With PBEsol, we obtain for the (101) surface of Ba2Sr2Zn (I4/mmm) (12.1 Å film) a workfunction of 2.39 eV.
Calculations on the (110) face of ScRhCuAl (No. 216) (13.1 Å thick film) with PBEsol yield a workfunction of 3.98 eV.
Calculations on the (100) surface of Co5NiAl6 (P2/m) (18.0 Å film) with r2SCAN+rVV10 yield a workfunction of 4.97 eV.
With r2SCAN, we obtain for the (11-20) surface of MoRuGe (P-6m2) (4.2 Å film) a workfunction of 4.53 eV.
With r2SCAN+rVV10, we obtain for the (110) face of Sr$_{2}$Ni$_{3}$ (No. 64) (6.7 Å thick film) a workfunction of 2.84 eV.
With HSE06, we obtain for the (010) face of Fe$_{2}$CoNi$_{3}$ (No. 65) (15.7 Å thick film) a workfunction of 4.48 eV.
Calculations on the (100) face of Ca$_{2}$Ir$_{2}$Ga (No. 71) (4.0 Å thick film) with r2SCAN yield a workfunction of 3.38 eV.
Calculations on the (001) face of Ca$_{4}$In$_{2}$O (No. 141) (13.7 Å thick film) with BEEF-vdW yield a workfunction of 3.35 eV.
With PBEsol, we obtain for the (100) face of U$_{2}$Pt$_{2}$In (No. 136) (3.7 Å thick film) a workfunction of 3.44 eV.
With BLYP, we obtain for the (111) face of CrIr$_{3}$ (No. 221) (8.7 Å thick film) (remark: doubtful) a workfunction of 4.74 eV.
Calculations on the (0001) face of IrCu$_{2}$ (No. 164) (6.3 Å thick film) with PBEsol yield a workfunction of 5.24 eV.
With r2SCAN, we obtain for a (100)-cut slab of La$_{2}$Rh$_{2}$Bi (around 8 Å in thickness, indices relative to the ordered structure's axes) a workfunction of 2.82 eV.
With MGGAC, we obtain for a (11-20)-cut slab of La$_{2}$PdCuO$_{6}$ (thickness: approx. 8 Å) (remark: doubtful) a workfunction of 5.83 eV.
Calculations on the (110) surface of HfTiPdCu (P4mm) (4.5 Å film) with PBEsol yield a workfunction of 4.14 eV.
With SOGGA, we obtain for the (100) face of ZrPd$_{3}$ (No. 139) (4.0 Å thick film) a workfunction of 4.36 eV.
Calculations on the (10-10) face of AgCuNiSn (No. 166) (5.0 Å thick film) with HISS yield a workfunction of 4.47 eV.
Calculations on the (100) face of Sc$_{5}$SeS$_{5}$ (No. 12) (5.5 Å thick film) with v2-sregTM yield a workfunction of 3.55 eV.
Calculations on the (110) surface of CaLaPdAu (F-43m) (5.1 Å film) with PBEsol yield a workfunction of 2.71 eV.
Calculations on the (010) face of Ag$_{2}$Cu$_{3}$In (No. 8) (7.6 Å thick film) with r2SCAN yield a workfunction of 4.23 eV.
With r2SCAN, we obtain for the (100) face of LaPdGe$_{2}$Si (No. 107) (8.9 Å thick film) a workfunction of 3.76 eV.
With r2SCAN, we obtain for the (10-10) face of Mg$_{3}$RhAl$_{3}$Si$_{2}$ (No. 189) (17.4 Å thick film) a workfunction of 3.96 eV.
Calculations on the (101) face of AuAgIn$_{4}$ (No. 123) (11.3 Å thick film) with HSE06 yield a workfunction of 4.02 eV.
With r2SCAN, we obtain for the (010) face of Zr$_{2}$Ta$_{3}$Si$_{4}$ (No. 14) (3.4 Å thick film) a workfunction of 3.95 eV.
With MS-B86bl, we obtain for the (100) face of SrMgAg$_{5}$ (No. 119) (10.8 Å thick film) a workfunction of 3.69 eV.
Calculations on the (100) surface of TiVO4 (Pmma) (5.7 Å film) with r2SCAN+D3(BJ)-ATM yield a workfunction of 4.83 eV.
Calculations on a (11-20)-cut slab of YHf$_{2}$N$_{3}$ (around 10 Å in thickness, indices relative to the ordered structure's axes) with r2SCAN yield a workfunction of 3.08 eV.
With r2SCAN, we obtain for a (110)-cut slab of iron monosilicide (thickness: approx. 14 Å) a workfunction of 4.97 eV.
With PBEsol, we obtain for the (010) surface of Na2AuCoO4 (Amm2) (5.4 Å film) (remark: not the ground state) a workfunction of 3.93 eV.
Calculations on the (110) face of Sc$_{4}$Te$_{4}$Se (No. 12) (3.8 Å thick film) with r2SCAN+SOC yield a workfunction of 4.02 eV.
With vdW-DF3-opt1, we obtain for the (001) face of CaLa$_{2}$Pd (No. 62) (9.6 Å thick film) a workfunction of 3.19 eV.
Calculations on the (100) face of PdCu$_{5}$ (No. 65) (5.5 Å thick film) with EV93 yield a workfunction of 4.07 eV.
With r2SCAN, we obtain for the (010) face of PdNiSn$_{4}$ (No. 14) (10.4 Å thick film) (remark: doubtful: the cells may differ in a second way, such as a distortion that only some of them made, so their differences needn't come from the stated change) a workfunction of 4.33 eV.